Q: What does r²SCAN+rVV10 give for BaPdAuSb2 (space group P2_1/m, monoclinic)?
A: The reflectance (450 nm) is 43 %, the reflectance (550 nm) is 42 %, the reflectance (633 nm) is 43 % and the reflectance (650 nm) is 44 %.